Calculated properties

- ErFe3(BO3)4 (space group R32): r2SCAN+U bulk modulus B 184 GPa
- TaPt6Al (space group P4/mmm): r²SCAN cell volume per atom 15 Å3/atom
- orthorhombic PbErCuSe3 (space group #62): a search for surface states (r2SCAN) (remark: 4f levels left out) semilocal-DFT surface bandgap 0.93 eV
- cubic BaSrZnWO6 (space group #216): r2SCAN+rVV10 heat of formation -2.8 eV atom⁻¹